Simulation summary

At the DD-PBE0 on HSE06 geometries level, substitutional Tc on the Ga site in monoclinic InGaZnO<sub>4</sub> (indium gallium zinc oxide) in P2/m (Ga and Zn ordered in rows, charge +1, spin 3/2, about Cs symmetry, nucleus: In with 6 O at 2.15 to 2.32 Å, 3.72 Å from the atom with the most spin) (remark: the isotropic part lacks core polarization) shows a ¹¹⁵In isotropic hyperfine constant of 11.6 MHz and an axial hyperfine parameter b for indium-115 (with A∥ = a + 2b) of 1.21 MHz.

According to PBEsol on HSE06 geometries, substitutional Ir on the In site in c-In<sub>2</sub>O<sub>3</sub> (charge +3, spin 3/2, on the In site with 6 O at a mean 2.18 Å, about S6 symmetry, nucleus: In with 6 O at 2.09 to 2.38 Å, 3.4 Å from the atom with the most spin, mean of 6 alike) (remark: the isotropic part lacks core polarization) has a ¹¹⁵In isotropic hyperfine constant of 25.4 MHz and an axial hyperfine parameter b for indium-115 (with A∥ = a + 2b) of 2.99 MHz.

At the DD-PBE0 on HSE06 geometries level, substitutional In on the Zr site in monoclinic ZrO<sub>2</sub> in P2<sub>1</sub>/c (charge +1, spin 1, about C1 symmetry, nucleus: In with 6 O at 2.08 to 2.34 Å, part of the defect, 2.21 Å from the atom with the most spin) (remark: a lower, rearranged state exists; the isotropic part lacks core polarization) shows a ¹¹⁵In isotropic hyperfine constant of -99.9 MHz and an axial hyperfine parameter b for indium-115 (with A∥ = a + 2b) of 1.50 MHz.

According to r²SCAN on HSE06 geometries, the Cd–Cd complex (Cd<sub>In</sub>–Cd<sub>In</sub>) in zinc-blende InP (charge -1, spin 1/2, about C2v symmetry, nucleus: In with 4 P at 2.55 to 2.57 Å, 6.4 Å from the atom with the most spin, mean of 2 alike) (remark: probably depends on the cell's size; rough, as it's sensitive to the k-mesh; the isotropic part lacks core polarization; in a test radical the isotropic part was over 25% off the all-electron value) has a ¹¹⁵In isotropic hyperfine constant of -27.8 MHz and an axial hyperfine parameter b for indium-115 (with A∥ = a + 2b) of 5.02 MHz.